At the strained cells' stresses (r²SCAN) level, Mg2GaSbO6 in R3 shows a P-wave modulus (AMSET input) of 313 GPa. According to strained cells' stresses (r²SCAN+rVV10), AgIn₃P₂Te₂ in P4̄m2, No. 115 has a P-wave modulus (AMSET input) of 83 GPa. At the strained cells' stresses (r²SCAN) level, chalcopyrite copper gallium ditelluride in I4̄2d, No. 122 (temperature: 600, bands: hse06, carriers: holes, doping: 19) shows a P-wave modulus (AMSET input) of 92 GPa. According to strained cells' stresses (r²SCAN), cubic antiperovskite Ca₃SbN (temperature: 600, bands: hse06, carriers: holes, doping: 19) has a P-wave modulus (AMSET input) of 135 GPa. At the strained cells' stresses (r²SCAN+rVV10) level, Tl2GeSe3 in P-1 shows a P-wave modulus (AMSET input) of 32 GPa. At the strained cells' stresses (r²SCAN) level, Cu2Al2TeSe3 in C2 shows a P-wave modulus (AMSET input) of 108 GPa. At the strained cells' stresses (r²SCAN+rVV10) level, Cu3VSe4 in P-43m (temperature: 600, carriers: electrons, doping: 19) shows a P-wave modulus (AMSET input) of 75 GPa. According to r²SCAN, orthorhombic neodymium gallium oxide (temperature: 300, carriers: electrons, doping: 19) has a P-wave modulus (AMSET input) of 305 GPa. According to strained cells' stresses (r²SCAN), Sr₃P₂ (tristrontium diphosphide) in I4̄2d, No. 122 has a P-wave modulus (AMSET input) of 66 GPa. According to strained cells' stresses (r²SCAN), Cd₂SeS in P3m1, No. 156 has a P-wave modulus (AMSET input) of 76 GPa. According to strained cells' stresses (r²SCAN+rVV10), CdAlSbTe in R3m, No. 160 (temperature: 600, bands: hse06, carriers: electrons, doping: 19) has a P-wave modulus (AMSET input) of 79 GPa. At the strained cells' stresses (r²SCAN+rVV10) level, Cd4ZnTe5 in R3m shows a P-wave modulus (AMSET input) of 63 GPa. At the strained cells' stresses (r²SCAN+rVV10) level, BiIrS in P2₁3, No. 198 shows a P-wave modulus (AMSET input) of 255 GPa. At the strained cells' stresses (r²SCAN+rVV10) level, BiSc(BO₃)₂ in R3̄, No. 148 shows a P-wave modulus (AMSET input) of 241 GPa. According to strained cells' stresses (r²SCAN), LuZnPO in R3̄m, No. 166 has a P-wave modulus (AMSET input) of 185 GPa. According to strained cells' stresses (r²SCAN+rVV10), CdZn₃S₄ in P4̄3m, No. 215 has a P-wave modulus (AMSET input) of 114 GPa.